Computed values

AgAl in R-3m, (11-20) surface, 8.9 Å film; GGA-PBE; density of states within about 0.2 eV of the Fermi energy: 0.416 states/eV per atom
gold monosulfide, thin (10-10)-oriented layer, film thickness ~10 Å; GGA-PBEsol; density of states within about 0.2 eV of the Fermi energy: 0.699 states/eV per atom
PdNiGe in P4/nmm, (001) face, 12.4-Å-thick slab; GGA-PBE; density of states within about 0.2 eV of the Fermi energy: 0.199 states/eV per atom
Cu3Bi2 in P-3m1, freestanding sheet, 1 layer thick; PBE+D3(BJ) (remark: doubtful); density of states within about 0.2 eV of the Fermi energy: 0.345 states/eV per atom
IrCoAl2, thin (110)-oriented layer, film thickness ~8 Å; PW91; density of states within about 0.2 eV of the Fermi energy: 0.611 states/eV per atom
MoSi3C4 in P3m1, (11-20) face, 7.7-Å-thick slab; rev-vdW-DF2; density of states within about 0.2 eV of the Fermi energy: 0.265 states/eV per atom
δ-WN in P-6m2, (11-20) surface, 10.0 Å film; LDA; density of states within about 0.2 eV of the Fermi energy: 0.486 states/eV per atom
metallic silver, (111) face, 7.2-Å-thick slab; r²SCAN (remark: doubtful); density of states within about 0.2 eV of the Fermi energy: 0.292 states/eV per atom
ordered Ti0.5Zr0.5N in P4/mmm, (110) face, 6.6-Å-thick slab; r²SCAN (remark: doubtful); density of states within about 0.2 eV of the Fermi energy: 0.433 states/eV per atom
ullmannite-type PdSbS in P2_13, (001) face, 6.3-Å-thick slab; r²SCAN; density of states within about 0.2 eV of the Fermi energy: 0.432 states/eV per atom
WReS4 in Cm, freestanding sheet, 1 layer thick; LDA+SOC; density of states within about 0.2 eV of the Fermi energy: 0.456 states/eV per atom
PdPb2 in I4/mcm, (101) face, 6.8-Å-thick slab; GGA-PBE (remark: doubtful); density of states within about 0.2 eV of the Fermi energy: 0.701 states/eV per atom
Ru in Fm-3m, (001) surface, 9.4 Å film; LDA; density of states within about 0.2 eV of the Fermi energy: 1.470 states/eV per atom
YScCl2 in P2/m, freestanding sheet, 1 layer thick; LDA; density of states within about 0.2 eV of the Fermi energy: 1.067 states/eV per atom
tantalum(IV) carbide, thin (110)-oriented layer, approx. thickness 10 Å, Nb instead of the outermost Ta; GGA-PBE; density of states within about 0.2 eV of the Fermi energy: 0.365 states/eV per atom
Hf2CrN3 in P-3m1; RPBE; density of states within about 0.2 eV of the Fermi energy: 0.324 states/eV per atom; spin polarization near the Fermi level: -5.38 %; largest on-site spin moment: 2.130 μ_B